DFT results

We ran DFT (r2SCAN) on YPbF$_5$ (#15) and found that its mass density is 6.63 g/cm³, its E$_{hull}$ (compound itself excluded from the hull) is 20 meV atom⁻¹ and its atomisation energy per atom is 5.28 eV atom⁻¹.
When IrTiCa$_2$O$_6$ (#14) is calculated with DFT (r2SCAN), the mass density is 6.12 g/cm³, the E$_{hull}$ (compound itself excluded from the hull) is 23 meV atom⁻¹, the atomisation energy per atom is 5.95 eV atom⁻¹ and the DOS at E$_F$ is 0.39 per eV per atom.
When SnTiPb$_{18}$O$_{22}$ (#79) (no spin) is calculated with HSE06+D3, the mass density is 9.44 g/cm³.
We ran DFT (r2SCAN) on ZrMgO$_3$ (#14) and found that its mass density is 4.66 g/cm³, its E$_{hull}$ (compound itself excluded from the hull) is 72 meV atom⁻¹ and its atomisation energy per atom is 6.55 eV atom⁻¹.
We ran r2SCAN+U on Co$_2$Ba$_2$CsF$_{11}$ (#139) and found that its mass density is 4.45 g/cm³ and its E$_{hull}$ (compound itself excluded from the hull) is -1 meV atom⁻¹.
We ran DFT-PBEsol on LaIrAs (I41md) and found that its mass density is 10.43 g/cm³, its E$_{hull}$ (compound itself excluded from the hull) is 18 meV atom⁻¹ and its DOS at E$_F$ is 0.56 per eV per atom.
When Ga$_5$CoTi (#123) is calculated with r2SCAN+rVV10, the mass density is 7.30 g/cm³, the E$_{hull}$ (compound itself excluded from the hull) is -6 meV atom⁻¹, the atomisation energy per atom is 3.91 eV atom⁻¹ and the DOS at E$_F$ is 0.35 per eV per atom.
We ran r2SCAN+rVV10 on AgGd$_2$RbS$_4$ (#63) and found that its mass density is 5.32 g/cm³, its E$_{hull}$ (compound itself excluded from the hull) is 13 meV atom⁻¹ and its atomisation energy per atom is 4.94 eV atom⁻¹.